Within optB86b-vdW, Ta₂MoS₆ (#8) is found to have a magnetic moment of 0.00 μB/atom.
Nb₄Rh₂Te₁₃ (#12) was studied in r²SCAN+rVV10, where its magnetic moment equals 0.00 μB/atom.